tetragonal cesium silver bromide (CsAgBr2) (P4/nmm)
functional: r²SCAN+D3(BJ)-ATM
computed minimum direct energy gap: 2.871 eV